Calculations on monoclinic ScAs₂P₃ [P2₁/m] with r²SCAN yield a formation energy per atom of -0.5 eV per atom.
With r2SCAN+rVV10, we obtain for hexagonal potassium sodium selenide K₇NaSe₃ [P6₃mc] a volume per atom of 36 Å3/atom.
Calculations on rhombohedral sodium copper sulfide NaCu₂S₂ [R3m] (wavelength: 633, thickness: 10) with r²SCAN yield a smallest principal plasma frequency ħω_p of 1.01 eV, a second-largest principal plasma energy ħω_p as a fraction of the largest of 1, a photon-energy span of the optically clear window above the lowest-lying plasmon mode of 0.15 eV, a spectral reflectance at 633 nm of 7 %, a plasmonic figure of merit −ε′/ε″ at 633 nm of 0.00 and a L* of 42.
With HSE, we obtain for tetragonal strontium lead sulfide Sr₃PbS₄ [I4/mmm] a calculated Eg^dir of 2.37 eV and a calculated energy gap including spin-orbit interaction of 1.61 eV.
With Boltzmann equation in PET-MAD, on a structure that the potential relaxed and DFT didn't, we obtain for Be2PdS3 [P42/mmc] (temperature: 300) a Tr(κL)/3 at room temperature (BTE, ML interatomic potential) of 45.47 W/mK, a lattice thermal conductivity along the most conductive direction at room temperature from the Boltzmann transport equation with a machine-learned potential of 60.02 W/mK, a smallest eigenvalue of κ_lat (ML potential, phonon BTE, T = 300 K) of 16.37 W/mK, a MLIP-based Boltzmann-transport lattice thermal conductivity anisotropy (highest/lowest direction) at room temperature of 3.67, an isotropic average of κl at room temperature in the absence of isotopic disorder (MLFF-based Boltzmann transport calculation) of 49.34 W/mK and an average phonon linewidth-to-frequency ratio at room temperature from the Boltzmann transport equation with a machine-learned interatomic potential of 0.3 %.
Calculations on tetragonal SrCo₂BP [I4mm] with r2SCAN+rVV10 yield a volume per atom of 15 Å3/atom.
Calculations on cubic cesium niobium technetium oxide Cs₂Nb₃TcO₁₂ [P2₁3] with r²SCAN yield a magnetic moment per atom of 0.0 μB per atom.
With r²SCAN, we obtain for tetragonal thorium iron phosphide ThFeP₂ [P4/nmm] a formation energy per atom of -1.0 eV per atom.